Calculated properties

Calculations on the reaction MoO2Cl2 → MoOCl2* + O* at a full inhibitor layer of thiophene (bound by thiophene → C4H4S*; 2.6 per nm²) on bare (110) face of molybdenum (1.54 nm² cell) with r²SCAN+rVV10 yield a Bader charge of the reacting O atom at the transition state of -1.13 e.